First-principles data

compound  symmetry  theory  isotropic shear modulus μ (Hill approximation) [GPa]  VRH Young's modulus [GPa]  highest zone-center phonon frequency of the computed cell [cm^-1]  mixing energy relative to RbKPdBr4 and RbKPdCl4 in the Pmmm structure [meV per atom]  Voigt-Reuss-Hill Poisson ratio ν_VRH  polycrystalline longitudinal elastic wave velocity vl [km/s]
RbKPdBr2Cl2  P2/m  PET-MAD-S 1.6 (machine-learned potential)  7.63  19.14  312.8  -1.831  0.254  2.633